Calculated properties

* CH₃N* → CH₂N* + H* on Ru(0001): harmonic transition-state theory on RPBE//rev-vdW-DF2 log10 k_fwd (s⁻¹) at 200 °C 5.2, log10 k_fwd (s⁻¹) at 300 °C 6.5, log10 k_fwd (s⁻¹) at 400 °C 7.4, log₁₀(k_−1/s⁻¹), reverse step, per site with θ = 1 for each reacting adsorbate, T = 300 °C 6.9
* a-InGaZnO (In:Ga:Zn = 1:3:6), Zn atom (bonded to 5 O; 3.70 Å from the defect) at interstitial H (charge -1; as a hydroxyl; nearest metals Zn at 2.4 Å, Zn at 2.4 Å, Zn at 2.6 Å, Zn at 2.7 Å and In at 2.7 Å): r2SCAN (remark: not checked against measurements; a learned potential made the glass; it may ionize in a larger cell; metals trap two of the electrons, and in HSE06 such forms are almost never as stable as charge +1; without the cell's charged background, about 0.2 eV higher per unit of positive charge; with the core hole its sign may differ) Zn 1s BE shift (initial state only) vs. mean Zn BE of the defect-free film -0.07 eV, initial-state zinc 1s core-electron binding energy minus that of the same atom without the defect 0.02 eV
* substrate-free HfO₂ film 2 cation layers thick, cut parallel to the (001) plane of the tetragonal P42/nmc crystal, indexed on a 3.6 × 3.6 × 5.2 Å cell, with 2 × (O replaced by 2 F) on each face per 25 Å² cell: HSE06 on r²SCAN+rVV10 geometries (remark: not checked against measurements) energy of the uncleaved crystal above the bulk monoclinic phase (space group P21/c) 154.7 meV per cation
* the reaction N2H4* → 2 NH2* on Ir(111) precovered with 1.9 (MeCp) per nm², 1.61 nm² cell: rev-vdW-DF2 (remark: not checked against measurements) energy change of the surface reaction, each species adsorbed on its own -1.05 eV
* CH(ads) on Rh(211), 1.07 nm² cell: rev-vdW-DF2 work function at an adsorbate density of 7.5 nm⁻² 4.36 eV, Bader net charge per adsorbed species (mean) at 7.5/nm² -0.35 e, work function at an adsorbate density of 9.4 nm⁻² 4.19 eV, Bader net charge per adsorbed species (mean) at 9.4/nm² -0.33 e, work function at an adsorbate density of 11.2 nm⁻² 4.11 eV, Bader net charge per adsorbed species (mean) at 11.2/nm² -0.35 e
* electron-impact cracking of MoCl₃Br gas to MoCl₃⁺ + Br + 2e⁻: CCSD(T)//ωB97X-D3(BJ) (remark: not checked against measurements; some of this molecule's thresholds have a large triples correction) thermochemical threshold at 0 K 11.72 eV
* gaseous [Mg(NH2)2]2: PBE0-D3(BJ) shortest Mg-N distance, centre to ligand 1.900 Å, maximum centre–ligand Mg–N bond distance 2.068 Å, IAO atomic charge at the Mg centre 1.58 e, atoms-in-molecules (AIM) charge of the central Mg atom 1.70 e, interatomic distance between the two central atoms 2.918 Å
* Ge₄LaRh₆ (P-6m2, no. 187), r2SCAN structure: PBEsol average Fermi velocity 4.24 ×10⁵ m/s
* an adatom of Sb on free-standing monolayer phosphorene: r²SCAN+rVV10 ground-state charge for electron chemical potential at midgap 0.00 e
* organosilicate glass (SiCOH) with CH2 as a quarter of its bridges (modelled as Si32C16O48H32), one Ne atom, at one cell's bottleneck, in a ring of 8 Si, 2 C and 6 O atoms, centred 1.51 Å from the nearest atom of the undisturbed glass, closest contact Ne to H 2.34 Å, at the transition state: r²SCAN+rVV10 (remark: the glass is a bond-switching model) q_Bader(Ne) -0.03 e, Δr_max of the host atoms 0.95 Å, host strain energy 0.15 eV
* a-In-Ga-O (cation ratio In:Ga = 3:1), Ga atom (with a share of the trapped electrons; neighbours O at 1.94 and 1.94 Å; H at 1.76 Å; nearest metal In at 2.77 Å; 1.76 Å from the defect) at an O vacancy holding one H (charge -1; as H on metal; the missing O was bonded to 3 In and 1 Ga; nearest metals In at 2.1 Å, Ga at 2.2 Å, In at 2.5 Å, In at 2.7 Å and In at 3.7 Å): HSE06 on r²SCAN geometries (remark: such values missed their lab check; a learned potential made the glass; it may ionize in a larger cell; metals trap two of the electrons, and in HSE06 such forms are almost never as stable as charge +1) NQCC C_Q for Ga-71 -15.8 MHz, quadrupolar asymmetry parameter η_Q 0.17
* O₃W (P2₁/c, no. 14), Taᵢ, with the pure elements as reservoirs: rev-vdW-DF2 with HSE06 band edges (remark: a lower state may be missing; an unsure finite-size correction; not checked against measurements) defect formation energy with E_F halfway between the VBM and CBM -9.05 eV, energetically most favorable charge state, Fermi level halfway between VBM and CBM 5 e
* a free-standing (111) film of 5 cation layers cut from polar orthorhombic (Pca21) Hf0.5Zr0.5O2, polar axis c, Hf and Zr in alternate planes, 1×2 cell, with 3 × (F⁻ added on the positive face and O replaced by F on the negative face) per 91 Å² cell: one-shot HSE06 on r²SCAN+rVV10 orbitals and geometries (remark: not checked against measurements) energy of the uncleaved crystal above the bulk monoclinic phase (space group P21/c) 66.1 meV per cation, IE shift vs. bare film (from bulk E_v, avg. of both faces) -0.38 eV
* alpha-Al₂O₃ (R-3c, no. 167), Oᵢ, net spin 2 μB at charge +2 and 1 μB at charge +1: DD-r²SCAN + one-dimensional multiphonon theory with HSE06 coupling (remark: the same atoms are lower as another defect; the spin is unsure; the carrier changes its orbital on the way; from an extrapolated curve; such values missed their lab check badly, and real capture can be far faster) direct multiphonon hole capture cross-section at 300 K, charge state +1 5.8e-19 cm²
* CdGeSr (Pnma, no. 62), r2SCAN structure, axes b < a < c: r2SCAN (remark: its Fermi surface is small, so slight doping could change this greatly) areal ballistic conductance for transport normal to the (111) plane 0.0461 ×10¹⁵ S/m²
* a-InGaZnO (In:Ga:Zn = 1:2:1), O atom (neighbours Ga at 1.90 Å (which has 4 O), In at 2.15 Å (6 O), In at 2.25 Å (5 O)), defect-free, quenched sample 3, 1 eV broadening, energy scale calibrated to ZnO's measured peak: r²SCAN with a full core hole (remark: not checked against measurements; a learned potential made the glass) O K-edge XAS peak cross-section (1st of 2 peaks) 1.16 Mb, O K-edge XAS intensity at the top of peak 2 of 2 (as a cross section) 0.79 Mb
* the Σ3 (22-1)/(001)[1-10] asymmetric tilt grain boundary in diamond-cubic C: PBEsol (remark: from thin grains and few k-points, so it can be tenths of an eV off; the two grains' band edges are offset, which narrows the gap; a lower structure may exist) highest occupied level relative to the bulk VBM -0.02 eV, lowest unoccupied level minus the bulk CBM -2.60 eV
* oxygen vacancy in TaN(001)/a-Al₂O₃/TaN(001) stack with oxygen content raised by 4.8 atoms per nm², 7.8 Å from the electrode's outer plane at interface 1, in the amorphous Al2O3, at a site bonded to 3 Al, 8.0×10¹³ per cm²: LAK (remark: one site in one model) stable charge state for E_F at the electrode Fermi level 2 e, number of electrons transferred from the defect to the electrode (Bader) 0.88
* 3R-stacked bilayer WSe₂ (AbA BcB), at -4% biaxial strain, sites lettered from the bottom, anions in capitals: rev-vdW-DF2 (remark: not checked against measurements) Δφ (electrostatic potential in vacuum, above minus below) -37.0 mV, interlayer C-mode frequency (rigid-layer approximation) 14.0 1/cm, interlayer breathing mode of rigid layers 24.9 1/cm, energy splitting of the two highest occupied bands at K 43 meV, avg. ESP at upper-layer atoms minus avg. ESP at lower-layer atoms -34.1 mV
* amorphous InGaZnO4, O atom (of a hydroxyl; neighbours In at 2.12 Å (which has 6 O), In at 2.13 Å (6 O); H at 0.963 Å; 0.96 Å from the defect) at interstitial H (charge +1; as a hydroxyl; nearest metals In at 2.6 Å, In at 2.7 Å, Ga at 3.0 Å, Ga at 3.0 Å and Zn at 3.4 Å): r²SCAN with a full core hole (remark: such values missed their lab check; a learned potential made the glass) O K-edge XAS onset shift vs. the same atom in the defect-free structure 1.46 eV, O K-edge NEXAFS centroid shift referenced to the same atom without the defect 0.96 eV
* the reaction MoO2(NH2)* → MoO(NH2)* + O* on Mo/N-terminated β-Mo2N(001): harmonic transition-state theory on RPBE//rev-vdW-DF2 log10 k_fwd (s⁻¹) at 200 °C 2.2, log10 k_fwd (s⁻¹) at 300 °C 4.1, log10 k_fwd (s⁻¹) at 400 °C 5.5, log₁₀(k_−1/s⁻¹), reverse step, per site with θ = 1 for each reacting adsorbate, T = 300 °C 8.0
* reaction Al(CH3CH(CH2)CH3)3* → Al(CH3CH(CH2)CH3)2* + CH3CH(CH2)CH3* on Al-terminated θ-CuAl2(001) precovered with 21.9 Cu per nm², 1.83 nm² cell: harmonic transition-state theory on RPBE//rev-vdW-DF2 (remark: the layer has a lower arrangement that the search missed; the layer is metastable; may be too fast, as any rise to the separated fragments isn't counted) log10 k_fwd (s⁻¹) at 200 °C 11.5, log10 k_fwd (s⁻¹) at 300 °C 11.8, log10 k_fwd (s⁻¹) at 400 °C 12.0, log10 of the reaction probability per gas-surface collision at 300 °C -7.6
* the gas-phase dissociation SnBr⁻ → Sn⁻ + Br: ωB97M-V//ωB97X-D3(BJ) (remark: not checked against measurements) ΔE_diss(0 K) 3.54 eV
* clean (111) facet of Cu, RuO4 adsorbed on a full inhibitor layer of trichloro(propyl)silane (bound by Si(nPr)Cl3 → SiC3H7Cl2* + Cl*; 2.0 per nm²), 1.48 nm² cell: transition-state theory on optB88-vdW//r²SCAN+rVV10 (remark: not checked against measurements; it binds more strongly between the inhibitors; with estimated vibrations) Arrhenius activation energy E_a,des for desorption of the intact molecule, T = 250 °C 0.57 eV, log10[k_des,mol (s⁻¹)] at 150 °C 8.6, log10[k_des,mol (s⁻¹)] at 250 °C 9.9, log10[k_des,mol (s⁻¹)] at 350 °C 10.8